First-principles data

formula	case	theory	remark	calculated mean energy of the minority-spin V d level in the gap (above the valence band edge) [eV]	calculated bottom of the minority-spin V d level in the gap (above the valence band edge) [eV]	calculated top of the minority-spin V d level in the gap (above the valence band edge) [eV]	filling of the minority-spin V d level in the gap [%]	share on V of the minority-spin V d level in the gap [%]
P3̅m1 HfS₂ with V at 3.1×10²⁰ cm⁻³ on 2.08% of Hf sites	neutral dopants periodically arranged in the layered bulk, cell fixed to the undoped r2SCAN+rVV10 one, spin-orbit interaction omitted	r²SCAN on r²SCAN+rVV10 geometries	not checked against measurements	1.23	1.17	1.27	0.0	74